{"compound": "KSc2NbO6", "space_group": "R3", "method": "MS2", "remark": "doubtful: it includes the strain energy of another functional's geometry", "E_form [eV per atom]": -3.04}
{"compound": "tin vanadium platinum selenide (SnVPt2Se8)", "space_group": "P2/m", "method": "PBEsol+DMFT", "maximum long-time d-shell magnetic moment in the paramagnetic phase [Bohr magnetons]": 1.503, "maximum instantaneous local moment of a d shell [Bohr magnetons]": 2.188, "quasiparticle mass enhancement": 2.505}
{"compound": "Pt4NiCu3", "space_group": "P4/mmm", "method": "r2SCAN", "cell volume per atom [Å³/atom]": 13.4}
{"compound": "rubidium cobalt fluoride (Rb2CoF6)", "space_group": "Fm-3m", "method": "PBEsol", "remark": "doubtful", "E_form [eV per atom]": -2.29}
{"compound": "Ba4SnGeBi4", "space_group": "Cm", "system": "+2.4% biaxial strain in the (010) plane", "method": "PET-OMat-S (machine-learned potential)", "cell volume per atom [Å³/atom]": 40.7}
{"compound": "zinc carbodiimide", "space_group": "R-3m", "system": "-1% uniaxial strain along [1-100]", "method": "r2SCAN+rVV10", "energy relative to the unstrained structure [meV atom⁻¹]": 0.471, "uniaxial stress (+ tensile, − compressive) [GPa]": -1.292}
{"compound": "hexachlorobenzene (perchlorobenzene)", "method": "rVV10", "cell volume per atom [Å³/atom]": 17.9}
{"compound": "zirconium vanadium sulfide (ZrV2S4)", "space_group": "Cm", "method": "PBEsol", "D(E) averaged from about 0.2 eV below to about 0.2 eV above EF [states/eV per atom]": 0.456, "degree of spin polarisation around EF [%]": 11.49, "maximum atom-resolved spin moment [Bohr magnetons]": 1.594}
{"compound": "CsKGe2Sb2", "space_group": "P3m1", "system": "on the lattice of CsKGe2As2", "method": "r2SCAN", "median energy of optical transitions [eV]": 3.548}
{"compound": "platinum nickel silicide (Pt2NiSi3)", "space_group": "R3m", "system": "-3% biaxial strain in the (11-20) plane, other dimensions held", "method": "SOGGA", "D(E) averaged from about 0.2 eV below to about 0.2 eV above EF [states/eV per atom]": 0.387}
{"compound": "strontium titanium tin oxide (Sr3TiSnO7)", "space_group": "I4mm", "method": "PBEsol", "E_form [eV per atom]": -2.79}
{"compound": "Ti2W10Al3Cu", "space_group": "Fmm2", "method": "PBEsol+DMFT", "maximum long-time d-shell magnetic moment in the paramagnetic phase [Bohr magnetons]": 0.125, "maximum instantaneous local moment of a d shell [Bohr magnetons]": 1.597, "quasiparticle mass enhancement": 1.030}